Calculated properties

titanium monosilicide (TiSi) (Pnma), suspended 0.82 nm diameter [001]-oriented nanowire, wire stoichiometry Ti9Si9, 18 atoms in the 1D unit cell by PBEsol on rescaled r2SCAN geometries => DOS at EF 0.702 states/(eV atom)
NiSi (Pnma), free-standing 1.34 nm thick (010) film, 8 atomic layers by PBEsol on rescaled r2SCAN geometries => DOS at EF 0.331 states/(eV atom)
nickel disilicide (NiSi2) (Fm-3m), random substitution of nickel by silicon, concentration 9% on the nickel sublattice, 2.9 per 100 sites overall by r2SCAN on PBEsol geometries => DOS at EF 0.28 states/(eV atom)
tantalum disilicide (TaSi2) (P6_222), vacancies created by randomly removing Si atoms, concentration 5% on the silicon sublattice, 3.2 per 100 sites overall by LDA on PBEsol geometries => DOS at EF 0.31 states/(eV atom)
scandium trialuminide (Al3Sc) (Pm-3m), unsupported (111) film with a thickness of 0.71 nm, made, 3 atomic planes, ordered array of 3.5 Cl adatoms per nm² on the upper surface by r²SCAN => DOS(EF) normalised by the number of atoms in the conductor 0.479 states/(eV atom)
cobalt disilicide (CoSi2) (Fm-3m), unsupported (111) film with a thickness of 0.61 nm, made, 6-atomic-layer slab, Si-terminated on both sides, unrelaxed spacing of 0.77 Å to the subsurface Co layer, ordered H adlayer of 8.2 atoms/nm² on the top surface by RPBE on rescaled r2SCAN geometries => DOS(EF) normalised by the number of atoms in the conductor 0.247 states/(eV atom)
tantalum monocarbide (TaC) (Fm-3m), random substitution of carbon by nitrogen, concentration 6% on the carbon sublattice, 2.9 per 100 sites overall by r2SCAN on PBEsol geometries => DOS at EF 0.31 states/(eV atom)
metallic rhodium (Rh) (Fm-3m), unsupported (100) film with a thickness of 0.76 nm, made, 4 atomic planes, ordered array of 6.9 H adatoms per nm² on the upper surface by PBEsol on rescaled r2SCAN geometries (remark: functionals differ widely on its moments) => DOS(EF) normalised by the number of atoms in the conductor 2.02 states/(eV atom)
Al3Li (Pm-3m), antisite disorder, long-range order parameter 0.74, where 1 is ordered and 0 random by LDA on PBEsol geometries => DOS at EF 0.35 states/(eV atom), ΔE per atom with respect to the ideal crystal 0.022 eV/atom
titanium mononitride (TiN) (Fm-3m), unsupported (110) film with a thickness of 2.99 nm, made, 20-layer slab by PBEsol on rescaled r2SCAN geometries => DOS at EF 0.417 states/(eV atom)
CoSi (P213), randomly placed B atoms on Si sites, 3.1 per 100 lattice sites, or 6% of the Si sites by PBEsol => DOS at EF 0.46 states/(eV atom)
trititanium aluminide (Ti3Al) (P6_3/mmc), random substitution of aluminum by titanium, concentration 25% on the aluminum sublattice, 6.2 per 100 sites overall by r2SCAN on PBEsol geometries => DOS at EF 0.56 states/(eV atom)